First-principles data

| compound | space group | case | method | result |
|---|---|---|---|---|
| MgAgCl3 | R-3 | +4.5% biaxial strain in the (0001) plane, other dimensions held | PBEsol+D3(BJ) | calculated smallest direct gap 3.173 eV |
| Ca1 N6 | P2₁/m, monoclinic | - | DFT-PBEsol | static dielectric constant 8.8 |